Calculated properties

We ran LDA (VWN) on tetragonal iron germanide Fe5Ge [P4/mmm] and found that its theoretical bandgap is 0.00 eV. When monoclinic Rh8AgAu intermetallic [P2/m] is calculated with r²SCAN+SOC, the theoretical bandgap is 0.00 eV. When triclinic CaAg2PbSSe3 [P1] is calculated with r²SCAN-L, the theoretical bandgap is 0.00 eV. When Pt2NiCuAl6 [P3m1] (on the lattice of Pt2NiAgAl6) is calculated with HSE06, the theoretical bandgap is 0.00 eV.